r2SCAN+rVV10 predicts that CdHg3H4 (Immm) has an interband imaginary permittivity ε″ at 0.5 eV of 7.6, an interband imaginary permittivity ε″ at 0.75 eV of 25, an interband imaginary permittivity ε″ at 1 eV of 12, an interband imaginary permittivity ε″ at 1.25 eV of 7.4, an interband imaginary permittivity ε″ at 1.5 eV of 5.8 and an interband imaginary permittivity ε″ at 2 eV of 5.7.
DFT (r2SCAN) gives In3AuPdSc3 (P-6) an interband imaginary permittivity ε″ at 0.5 eV of 51, an interband imaginary permittivity ε″ at 0.75 eV of 45, an interband imaginary permittivity ε″ at 1 eV of 41, an interband imaginary permittivity ε″ at 1.25 eV of 35, an interband imaginary permittivity ε″ at 1.5 eV of 27 and an interband imaginary permittivity ε″ at 2 eV of 17.
DFT (r2SCAN) predicts that CoPtSi4 (R-3m) has an interband imaginary permittivity ε″ at 0.5 eV of 56, an interband imaginary permittivity ε″ at 0.75 eV of 46, an interband imaginary permittivity ε″ at 1 eV of 19, an interband imaginary permittivity ε″ at 1.25 eV of 12, an interband imaginary permittivity ε″ at 1.5 eV of 9.9 and an interband imaginary permittivity ε″ at 2 eV of 8.3.
DFT (r2SCAN) gives Ga2Mg3Y (Immm) an interband imaginary permittivity ε″ at 0.5 eV of 55, an interband imaginary permittivity ε″ at 0.75 eV of 40, an interband imaginary permittivity ε″ at 1 eV of 34, an interband imaginary permittivity ε″ at 1.25 eV of 33, an interband imaginary permittivity ε″ at 1.5 eV of 38 and an interband imaginary permittivity ε″ at 2 eV of 28.
DFT (r2SCAN) predicts that Mg3Sr5 (P4/mmm) has an interband imaginary permittivity ε″ at 3 eV of 4.1 and an interband imaginary permittivity ε″ at 5 eV of 1.3.
DFT (r2SCAN) predicts that Al3InAu2 (P-4m2) has an interband imaginary permittivity ε″ at 0.5 eV of 41, an interband imaginary permittivity ε″ at 0.75 eV of 15, an interband imaginary permittivity ε″ at 1 eV of 7.2, an interband imaginary permittivity ε″ at 1.25 eV of 4.2, an interband imaginary permittivity ε″ at 1.5 eV of 3.7 and an interband imaginary permittivity ε″ at 2 eV of 4.8.
DFT (r2SCAN) predicts that Zn2Ni3Ca2 (C2/m) has an interband imaginary permittivity ε″ at 0.5 eV of 62, an interband imaginary permittivity ε″ at 0.75 eV of 40, an interband imaginary permittivity ε″ at 1 eV of 35, an interband imaginary permittivity ε″ at 1.25 eV of 28, an interband imaginary permittivity ε″ at 1.5 eV of 25 and an interband imaginary permittivity ε″ at 2 eV of 18.
DFT (r2SCAN) gives BaCaGa2Si2 (P63/mmc) an interband imaginary permittivity ε″ at 3 eV of 14 and an interband imaginary permittivity ε″ at 5 eV of 7.1.
DFT (r2SCAN) predicts that GaZn3La2Ge4 (P-4m2) has an interband imaginary permittivity ε″ at 0.5 eV of 29, an interband imaginary permittivity ε″ at 0.75 eV of 37, an interband imaginary permittivity ε″ at 1 eV of 38, an interband imaginary permittivity ε″ at 1.25 eV of 32, an interband imaginary permittivity ε″ at 1.5 eV of 31 and an interband imaginary permittivity ε″ at 2 eV of 30.
DFT (r2SCAN) predicts that HfCuSn (P63mc) has an interband imaginary permittivity ε″ at 3 eV of 14 and an interband imaginary permittivity ε″ at 5 eV of 11.
DFT (r2SCAN) gives In3Pt4Ba2Sb (P-4m2) an interband imaginary permittivity ε″ at 0.5 eV of 68, an interband imaginary permittivity ε″ at 0.75 eV of 33, an interband imaginary permittivity ε″ at 1 eV of 35, an interband imaginary permittivity ε″ at 1.25 eV of 33, an interband imaginary permittivity ε″ at 1.5 eV of 29 and an interband imaginary permittivity ε″ at 2 eV of 14.
DFT (r2SCAN) gives Zn6Ag2Cu (Cmmm) an interband imaginary permittivity ε″ at 3 eV of 12 and an interband imaginary permittivity ε″ at 5 eV of 2.9.